Computed values

PBEsol on HSE06 geometries predicts that hafnium-site platinum in HZO [Pc] (polar orthorhombic phase, Hf and Zr in alternate (001) planes, charge -1, spin 1/2, about C1 symmetry, nucleus: Zr with 7 O at 2.03 to 2.28 Å, 3.22 Å from the atom with the most spin) (remark: not checked against measurements) has a quadrupole coupling eQVzz/h of ⁹¹Zr of -32.6 MHz.
PBEsol on HSE06 geometries gives oxygen-site sulfur in baddeleyite (zirconium dioxide) (charge +3, spin 1/2, on the O site with 3 Zr at a mean 2.09 Å, about C1 symmetry, nucleus: Zr with 6 O at 2.03 to 2.30 Å and 1 S at 2.98 Å, 2.98 Å from the atom with the most spin) (remark: this charge is never the stable one) a quadrupole coupling eQVzz/h of ⁹¹Zr of -59.1 MHz and a net spin on the atom (in its Voronoi cell) of 0.029 electrons.